Calculated properties

We ran PET-OMAD-S+D3(BJ) (machine-learned potential) on monoclinic In8Se7S [Pm] and found that its formation enthalpy is -0.45 eV/atom.